{"formula": "wurtzite aluminum nitride", "case": "boron-on-aluminum substitution neighboring a nitrogen self-interstitial, charge 0, spin 1/2, about Cs symmetry, nucleus: Al with 4 N at 1.88 to 1.91 Å, 4.21 Å from the atom with the most spin, mean of 2 alike", "xc": "DD-PBE0 on HSE06 geometries", "quadrupole coupling eQVzz/h of ²⁷Al [MHz]": 1.70, "net spin on the atom (in its Voronoi cell) [electrons]": 0.003}
{"formula": "alpha-Al2O3", "sg": "R-3c", "case": "Ga on Al's site next to Zr on Al's site, charge 0, spin 1/2, about C1 symmetry, nucleus: Al with 6 O at 1.84 to 2.01 Å, 3.5 Å from the atom with the most spin", "xc": "PBEsol on HSE06 geometries", "remark": "this charge is never the stable one", "quadrupole coupling eQVzz/h of ²⁷Al [MHz]": -5.84, "net spin on the atom (in its Voronoi cell) [electrons]": 0.006}